Simulation summary

Task: estimate the LAK with a full core hole on r²SCAN geometries result for an O atom (neighbours Ga at 1.80 Å (which has 4 O), Zn at 1.92 Å (4 O), In at 2.09 Å (6 O)) in InGaZnO$_{4}$ (amorphous, quench rate = 3 K/ps) (pristine, quenched model 2, 1 eV broadening, energies calibrated against the measured ZnO peak) (remark: not checked against measurements; a learned potential made the glass).
Answer: O K-edge XANES peak height (absolute cross section, peak 1 of 4) 0.89 Mb, O K-edge XAS intensity at the top of peak 2 of 4 (as a cross section) 0.83 Mb, O K-edge XANES intensity at the top of peak 3 of 4 (as a cross section) 0.91 Mb and absolute height of the 4th of 4 oxygen K-edge XAS peaks 0.43 Mb

Q: What does harmonic transition-state theory on optB88-vdW//rev-vdW-DF2 give for the reaction Ni(iPr-amd)2* → Ni(iPr-amd)* + iPr-amd* on Al/Ni-terminated NiAl(110) precovered with 0.6 iPr-amd per nm² (1.64 nm² cell, iPr-amd: N,N'-diisopropylacetamidinate) (remark: the same calculation in rev-vdW-DF2 missed its lab check on clean surfaces' barriers; the barrier may be far too high, as the top wasn't joined to the reactant; any barrier to entering the layer is left out; no saddle, as the path falls straight to the products; may be too fast, as any rise to the separated fragments isn't counted)?
A: The common logarithm of the reaction probability per surface collision from the gas phase at 300 °C, layer blocking not included is -0.4.

Q: What does r²SCAN ΔSCF on r²SCAN+rVV10 geometries give for a C atom (in a molecule with no bond to the surface; bonded to 3 C and Hf; one of 2 alike) of intact adsorbed Hf(MeCp)2Me(OMe) on amorphous SiO$_{2}$ with 4.1 Si-CH$_{3}$ groups/nm² (at a coverage of 0.69/nm²) (remark: its lab check passed, but had no case like this; one small patch, and a learned potential made the glass)?
A: The C 1s core ionization energy (relative to the vacuum level of the surface with no adsorbate, calibrated using one experimental peak) is 289.12 eV.

Q: What does transition-state theory on rev-vdW-DF2//r²SCAN+rVV10 give for the reaction O-H* + Hf(NEtMe)4 → O-Hf(NEtMe)3* + HNEtMe (first ligand exchange) on hydroxylated m-ZrO$_{2}$($\bar{1}$11) with 4.5 bridging OH groups per nm² (cell cross-section 1.33 nm² parallel to the surface) (remark: r2SCAN+rVV10 missed its lab check on barriers; crowded by its periodic images)?
A: The log10 k$_{ads}$→TS (k in s⁻¹) at 100 °C is 11.1, the log10 k$_{ads}$→TS (k in s⁻¹) at 200 °C is 11.5, the log10 k$_{ads}$→TS (k in s⁻¹) at 300 °C is 11.7 and the log10 k$_{ads}$→TS (k in s⁻¹) at 400 °C is 11.9.

Q: What does r²SCAN give for N on P's site in zinc-blende InP in F-43m (charge 0) (remark: such values missed their lab check, which had only other elements; one k-point can split like atoms by about 0.3 eV)?
A: The mean initial-state In 3d binding energy shift of 4 atoms at 2.2 Å from the defect centre, relative to the pristine crystal is 0.26 eV, the mean initial-state P 2p binding energy shift of 11 atoms at 4.1 Å from the defect centre, relative to the pristine crystal is 0.00 eV and the mean initial-state In 3d binding energy shift of 4 atoms at 4.9 Å from the defect centre, relative to the pristine crystal is -0.05 eV.

Task: estimate the transition-state theory on r²SCAN+rVV10 result for the reaction Si-H* + MoO2Cl2 → Si-MoO2Cl* + HCl at a full inhibitor layer of butylphosphonic acid (bound by BuPO3H2 + H* → PC4H10O3* + H2; 5.1 per nm²) on Si(100)-(2×1), with one H on each dimer atom (1.18 nm² cell, gas at 10 Pa) (remark: not checked against measurements; from a constrained structure, not a true saddle; other bonds change too; the final products' energy is unknown; with estimated vibrations).
Answer: lg(r$_{net}$ / s⁻¹) per site, competing pathways excluded, T = 250 °C -38.6, lg(r$_{net}$ / s⁻¹) per site, competing pathways excluded, T = 400 °C -29.9 and lg(r$_{net}$ / s⁻¹) per site, competing pathways excluded, T = 550 °C -24.3

Q: What does ωB97M-V//PBE0-D3(BJ) give for the gas-phase reaction SnCl3(OtBu) → SnCl3(OH) + Me2C=CH2 (remark: not checked against measurements)?
A: The enthalpy of activation at 298 K (one step) is 212.0 kJ mol⁻¹, the Gibbs free energy of activation at 298 K and 1 bar (one step) is 206 kJ mol⁻¹, the Gibbs free energy of activation at 500 K and 1 bar (one step) is 203 kJ mol⁻¹ and the Gibbs free energy of activation at 700 K and 1 bar (one step) is 199 kJ mol⁻¹.

Task: estimate the PBEsol + Boltzmann transport with a constant mean free path result for Nb$_{3}$Al$_{2}$N in #213 (at the r2SCAN equilibrium geometry) (remark: not checked against measurements).
Answer: transverse orbital magnetoresistance Δρ/ρ at Bλ = 100 T nm (averaged over three axes) 5.9 %, transverse orbital magnetoresistance Δρ/ρ at Bλ = 1000 T nm (averaged over three axes) 140 %, longitudinal Lorentz-force magnetoresistance Δρ/ρ$_{0}$ (three-axis mean, B × mean free path = 100 T nm) 3.0 % and longitudinal Lorentz-force magnetoresistance Δρ/ρ$_{0}$ (three-axis mean, B × mean free path = 1000 T nm) 37 %

Q: What does r²SCAN+rVV10 give for a 4-atom Pt cluster on Pt(111) (lowest heaped or upright form) (remark: the program warned about an electronic state)?
A: The shortest Pt-Pt internuclear distance in the cluster is 2.54 Å, the closest contact with a surface Pt atom is 2.59 Å, the Bader net charge on the supported cluster (positive = electron-deficient) is -0.02 e, the net Hirshfeld spin moment of the cluster is 1.5 Bohr magnetons and the E$_{adh}$ (vs. isolated cluster at its as-adsorbed geometry, positive if bound) is 9.44 eV.

Task: estimate the r²SCAN result for Si-for-Mo substitution at the CSL interface of tetragonal MoSi$_{2}$(110) and TiN(111) (Ti-terminated) (antisite coverage of 1 per 0.71 nm², lattice matching 4:9 (surface cells), θ = 0.1°, ε(TiN) = 0.9%, 0.6%) (remark: not checked against measurements; an idealized interface, with no sites tried inside the TiN; the conductor would break within itself first).
Answer: free-surface segregation energy from a substitutional site in bulk MoSi2 (negative if bound) (antisite atom on the TiN fracture surface) -4.67 eV

Q: What does transition-state theory on r²SCAN+rVV10 give for HfI4 adsorbed on a full inhibitor layer of 3-hexyne (bound by hexyne → C6H9* + ½ H2; 3.2 per nm²), less one molecule per cell, on bare Ru(0001) (1.57 nm² cell) (remark: not checked against measurements; it binds more strongly between the inhibitors; with estimated vibrations)?
A: The log10[k$_{des}$,mol (s⁻¹)] at 150 °C is 12.5.

Q: What does rev-vdW-DF2 give for W(110) slab with a SiH$_{3}$ adsorbate layer (1.14 nm² of surface per periodic cell) (remark: at best metastable in rev-vdW-DF2)?
A: The ΔE$_{f}$ per adsorbate at 5.3 nm^-2 vs. SiH$_{4}$(g) and H$_{2}$(g), mean is -2.35 eV, the ΔE$_{f}$ per adsorbate at 6.1 nm^-2 vs. SiH$_{4}$(g) and H$_{2}$(g), mean is -2.14 eV and the ΔE$_{f}$ per adsorbate at 7.0 nm^-2 vs. SiH$_{4}$(g) and H$_{2}$(g), mean is -1.78 eV.

Task: estimate the r²SCAN on r²SCAN+rVV10 geometries result for a slab model of the antipolar orthorhombic Pbca HfO$_{2}$ (001) surface (free-standing, 8 cation layers) (bare slab, Miller indices for a 10.0 × 5.2 × 5.0 Å cell) (remark: not checked against measurements).
Answer: E$_{surf}$ (mean of both faces) 1.93 J/m^2, energy with respect to the bulk monoclinic (P21/c) phase 434.8 meV per cation, E(parent bulk) − E(monoclinic P21/c bulk) 44.1 meV per cation and absolute difference in E$_{vac}$ between the top and bottom surfaces 0.00 eV

Q: What does r²SCAN+rVV10 give for the reaction MoCl5 → MoCl5* (between the inhibitors) at a full inhibitor layer of butylamine (bound by BuNH2 → C4H10N* + ½ H2; 5.9 per nm²), less one molecule per cell, on bare Mo(110) (1.54 nm² cell) (remark: not checked against measurements; the adsorbed precursor is ionized, so this holds only at about one per cell; the top may be a constrained point on the way into the layer)?
A: The surface reaction barrier starting from the adsorbed state is 0.51 eV.

Task: estimate the RPBE//rev-vdW-DF2 result for the reaction AlF* → Al* + F* on Rh(111) (remark: this method puts whole depositions too far uphill).
Answer: ΔE$_{r}$ (each adsorbed species calculated separately) 2.42 eV

Q: What does PBEsol give for layered hexagonal (held flat) GaN with Sc on 16.7% of the cation sites, with the dopants confined to every second basal plane (stress-free, Ga40Sc8N48 cell)?
A: The a-axis lattice constant is 3.387 Å and the cell parameter c is 4.590 Å.

Task: estimate the ωB97M(2)//PBE0-D3(BJ) result for the gas-phase reaction BiMe2(iPr) → BiMe2 + iPr (remark: not checked against measurements).
Answer: bond dissociation enthalpy (BDE) at 298 K 197.7 kJ mol⁻¹

Q: What does RPBE//r²SCAN+rVV10 give for the reaction Al* + 3 F* + 3 HCOOH(g) → Al(HCOO)3(g) + 3 HF(g) at the added Al atom (originally bonded to 5 F) on α-AlF3(01-12) with one added AlF3 unit (1.92 nm² cell) (remark: r2SCAN+rVV10 missed its lab check on which materials etch)?
A: The total reaction energy per atom removed is 2.19 eV.

Task: estimate the rev-vdW-DF2 result for SiClF$_{3}$(ads) → SiF$_{3}$(ads) + Cl(ads) on hexagonal MoSi$_{2}$(10$\bar{1}$1) (Si termination) (remark: this method missed its lab check).
Answer: activation barrier relative to the adsorbed reactant 0.71 eV and transition-state energy referenced to the vapor-phase reactant 0.43 eV

Q: What does scalar-relativistic r²SCAN give for a free pair of neutral sodium and iron atoms (lowest-lying state found, measured from the free-atom dissociation limit) (remark: not checked against measurements)?
A: The interatomic potential at 1.6 Å is 3.793 eV, the interatomic potential at 1.8 Å is 1.447 eV, the interatomic potential at 2 Å is 0.263 eV, the interatomic potential at 2.2 Å is -0.348 eV and the interatomic potential at 2.4 Å is -0.629 eV.

Task: estimate the transition-state theory on r²SCAN+rVV10 result for the reaction Si-O + HF → Si-F + H-O of one molecule with one Si-O bond in carbon-doped oxide (SiCOH) with one CH3 per Si (amorphous Si$_{22}$C$_{22}$O$_{33}$H$_{66}$ model) (site selected as typical, Si–O distance 1.63 Å, first shell of 3 O and 1 C for the attacked Si and 2 Si for the leaving O, Si–O–Si = 148°) (remark: not checked against measurements; the glass is a bond-switching model; a higher saddle may lie on the way; no tunnelling or back reaction).
Answer: log10 of the frequency factor in s⁻¹ at 900 °C, zero-point term included 12.3

Q: What does rev-vdW-DF2 give for gaseous W(C3H6N2)(CO)5 (C3H6N2 has SMILES [C-]1=[NH+]CCN1) (from the crystal with space group P-1, 2 formula units per primitive cell)?
A: The permanent dipole moment is 8.63 D and the mean bond length ⟨d(W–C)⟩ is 2.068 Å.

Q: What does ωB97M-V//ωB97X-D3(BJ) give for the gas-phase reaction Ru(C2H5)Cp(CO)2 + Si(OH)(NH2)3 → Ru(OSi(NH2)3)Cp(CO)2 + C2H6 (second reactant: a molecular model of a silanol on nitride; surface modeled: silicon nitride)?
A: The Eckart tunnelling factor κ at 100 °C for the highest TS is 2.5, the Eckart tunnelling factor κ at 200 °C for the highest TS is 1.7, the Eckart tunnelling factor κ at 300 °C for the highest TS is 1.4 and the Eckart tunnelling factor κ at 400 °C for the highest TS is 1.3.

Q: What does PBEsol ΔSCF on r²SCAN+rVV10 geometries give for a Mg atom (in C5H5Mg; bonded to 5 C, and to 3 O of the surface) of the adsorbed product of the step O-H* + MgCp2 → O-Mg(C5H5)* + CpH on hydroxyl-covered (0001) face of alpha-Al$_{2}$O$_{3}$ bearing 15.3 bridged OH groups per square nanometre (at a coverage of 0.73/nm²) (remark: not checked against measurements; the product may have lower forms)?
A: The core-level Mg 2p3/2 binding-energy shift (relative to Mg bonded to 10 C in gaseous MgCp2) is -2.84 eV.